Computed values

According to DFT-r2SCAN, the (001) surface plane of Gd4SiS3 (space group I4/mmm) has a surface energy of 0.76 J/m².
At the r2SCAN+U level, Cu2Ta2O7 (space group C2/c) shows a calculated least direct gap of 2.20 eV.
According to an optimally tuned hybrid with spin-orbit coupling, CsSrP (space group P4/nmm) has a calculated band gap of 2.28 eV.
According to DFT-r2SCAN, the (130) surface of Ti3GaO (space group Cmcm) has a surface energy of 1.68 J/m².
According to DFT-r2SCAN, CoPbSi (space group F-43m) has a volume of 17.5 Å³ per atom.
At the r2SCAN+U level, NiTi2O2(PO4)2 (space group P21/c) (remark: the magnetic order is undecided) shows a largest atomic moment of 1.71 μB, a magnetisation of 0.14 T and a lead of parallel spins over the best other order of 0.0 meV per magnetic atom.
At the Eliashberg theory (on r2SCAN's linear response, with PBEsol's spin-orbit correction) level, WZnAl2 (space group I4/mmm) shows a Sommerfeld coefficient γ in r2SCAN, with any correction for spin-orbit coupling of 0.65 mJ/(mol K²), a superconducting temperature by anisotropic Eliashberg theory in r2SCAN, with any correction for spin-orbit coupling of 0.0 K, an electron-phonon coupling λ in r2SCAN, with any correction for spin-orbit coupling of 0.06, a superconducting temperature by isotropic Eliashberg theory in r2SCAN, with any correction for spin-orbit coupling of 0.0 K, a product of λ and the phonons' mean square energy of 45.8 meV² and a logarithmic mean energy of the phonons that couple in r2SCAN, with any correction for spin-orbit coupling of 21.2 meV.
At the Ziman's formula (on r2SCAN's electron-phonon coupling, with PBEsol's spin-orbit correction) level, Hf3BN2 (space group Immm) shows a rise of the phonon-limited resistivity with temperature at 300 K in r2SCAN, with any correction for spin-orbit coupling of 0.457 % per K.